Simulation summary

formula & symmetry & case & expt. & functional & remark & result \\
\hline
silver subfluoride (Ag2F) & P-3m1 & - & superconducting temperature 0.066 K (hexagonal) & isotropic Eliashberg theory in PBEsol & - & isotropic Eliashberg T_c 0.0 K \\
GaFe14Mn & Cmmm & (111) facet & - & r2SCAN meta-GGA & - & specific surface energy 2.32 J m-2 \\
WNb4Se10 & R3m & - & - & HSE06 hybrid DFT & - & theoretical band-gap energy 0.00 eV \\
Gd3SbO7 & Cmcm & temperature: 300, mass of: Gd, mass: 88.9 & - & Boltzmann equation in r2SCAN, with Gd's mass set to 88.9 & - & r²SCAN BTE mode-averaged phonon linewidth normalized by frequency at room temperature with mass substitution on one element 7.70 %; off-diagonal share of the phonon thermal conductivity at room temperature from r2SCAN Boltzmann transport with one atomic species assigned a different mass 24.00 %; four-phonon contribution to the total scattering rate of heat-carrying phonons at room temperature with one element's mass modified (BTE, r2SCAN) 21.0 %; mean free path above which phonons carry half of the heat at room temperature (Boltzmann transport equation, r²SCAN, altered mass for one element) 16.8 nm \\
Ti3GeN & Cmcm & - & - & r2SCAN with the coupling to phonons & - & γ (r2SCAN, with SOC correction if any) 7.17 mJ/(mol K²) \\
Pt4Ta3 & I4/mmm & - & - & r2SCAN meta-GGA & - & inverse absorption coefficient α⁻¹ at 30.4 nm from time-dependent density functional theory 7.0 nm; inverse absorption coefficient α⁻¹ at 58.4 nm from time-dependent density functional theory 5.9 nm; TD-DFT reflectivity R at λ = 30.4 nm 2.94 %; TD-DFT reflectivity R at λ = 58.4 nm 19.5 % \\
PdTeBrCl & P-1 & - & - & rev-vdW-DF2 & - & enthalpy of formation -0.49 eV per atom \\
Ti2ScN2 & Immm & - & - & isotropic Eliashberg theory in r2SCAN & - & T_c obtained from the isotropic Eliashberg equations with the r²SCAN functional 3.8 K \\
ZnNi6Y12 & Im-3 & - & - & r2SCAN meta-GGA & the magnetic order is undecided & maximum local moment m_max 0.06 μ_B; saturation magnetisation μ_0M_s 0.05 T; magnitude of the spin polarisation of the Fermi-level density of states 3 % \\
CaAl2O4 & P21/m & - & - & DD-r2SCANH & - & theoretical band-gap energy 8.68 eV \\
Sc4ZrO & R-3m & (01-12) surface & - & r2SCAN meta-GGA & - & electron work function 3.48 eV \\
Al3CuAs2Te2 & P-4m2 & (001) facet & - & r2SCAN meta-GGA & - & specific surface energy 0.37 J m-2 \\
Mg2AlSbN4 & Pmn21 & (010) surface & - & r2SCAN meta-GGA & - & specific surface energy 1.36 J m-2 \\
Cu6GdO8I & Fm-3m & - & - & r2SCAN+U & - & cell volume per atom 12.6 A^3/atom \\
Ca2TeI2 & R-3m & - & - & HSE06 with spin-orbit coupling & - & E_inv (HSE06, negative for inverted bands) 4.03 eV; HSE06 band gap including spin–orbit coupling 3.01 eV; topological energy gap from the HSE06 hybrid functional 0.00 eV \\
gallium(III) antimonide (GaSb) & - & - & density 5.63 g/cm³ (zincblende, 300 K), cohesive energy 134 kcal/mol & r2SCAN+rVV10 & - & theoretical density 5.59 g cm⁻³; atomisation energy per atom 3.12 eV per atom \\